Calculated properties

[hybrid DFT (HSE06)] carbon [Fd-3m], Cr_C center, charge -1, spin 1/2, about D2d symmetry, nucleus: C with 4 C at 1.50 to 1.56 Å, 2.57 Å from the atom with the most spin, mean of 8 alike: isotropic ¹³C hyperfine coupling a = 4.58 MHz, axial ¹³C hyperfine coupling b (A∥ = a + 2b) = 1.36 MHz, net spin on the atom (in its Voronoi cell) = 0.004 electrons, net s spin on the atom (in its PAW sphere) = 0.001 electrons, net p spin on the atom (in its PAW sphere) = 0.003 electrons